Simulation summary

[r2SCAN+rVV10] single-layer MoS2 after substitution of 2 O for each of 2.9 S atoms per nm², 1.40 nm² supercell (remark: a rebuilt layer, which a real surface needn't reach; from a provisional projection; this coverage is unstable against its neighbours, or a lower structure was missed): ⟨ICOHP⟩ of intact Mo–S back bonds, before modification, surface Mo sites taking up 1 added O = -3.46 eV, ICOHP_avg,after of retained Mo–S back bonds for surface Mo coordinated by 1 added O = -3.53 eV